Compound, Space group, Case, Method, Calculated band gap [eV]
BeCdHgTe3, Cm, "(010) face, 8.7 Å thick film", DFT-PBEsol, 1.4
Zr3Fe2Rh, -, "thin film exposing the (110) face, ~9 Å thick ({110} of the parent cubic lattice), outermost Fe replaced by Co", DFT-HSE06, 0.0
SnBiSe3, R-3, -, HSE06+D3(BJ), 0.6
Ag3CuAl2, P4mm, -, DFT-HSE06, 0.0